Computed values

- InAs, Mg dopant on an In site, 25% Mg doping: PBE0 (remark: doubtful) total spin magnetic moment of the cell 0.250 μB, highest spin magnetic moment among all atomic sites 0.031 μB
- Ga4Al2N3P3 (P3m1), neutral antisite P on the Ga sublattice (site 2 of 4), 36 atoms/cell: PBE+D3 (remark: doubtful) total spin magnetic moment of the cell 0.125 μB, highest spin magnetic moment among all atomic sites 0.021 μB
- HfS2 (I-42d), Al dopant on a Hf site, 25% Al doping: SCAN total spin magnetic moment of the cell 1 μB, highest spin magnetic moment among all atomic sites 0.299 μB
- ordered Sc0.75In0.25N (Cmmm), C dopant on a N site (next to 1 In and 5 Sc), 6.25% C doping: DFT (PBEsol) (remark: doubtful) total spin magnetic moment of the cell 0.457 μB, highest spin magnetic moment among all atomic sites 0.077 μB
- 2H-MoSe2, neutral antisite Mo on the Se sublattice, +3.6% biaxial strain in the (0001) plane, 24-atom supercell: DFT (LDA) (remark: doubtful) total spin magnetic moment of the cell 2 μB
- ZrS2, neutral S-site vacancy in a sheet, 36 atoms/cell: DFT (PBEsol) (remark: doubtful) total spin magnetic moment of the cell 0.470 μB, highest spin magnetic moment among all atomic sites 0.026 μB
- ordered Si0.25Ge0.75O2 (C2), Al dopant on a Si site, on 1 of 4 sublattice sites: DFT (r2SCAN) total spin magnetic moment of the cell 1 μB, highest spin magnetic moment among all atomic sites 0.187 μB
- ordered Mg0.5Cd0.5SO4 (Amm2), N dopant on an O site (site 2 of 4), 12.5% N doping: revPBE total spin magnetic moment of the cell 1 μB, highest spin magnetic moment among all atomic sites 0.281 μB